DFT results

crystal & space group & method & heat of formation [eV atom⁻¹] \\
\hline
monoclinic AcAlTe₂ & P2₁/m & DFT-PBEsol & -1.01 \\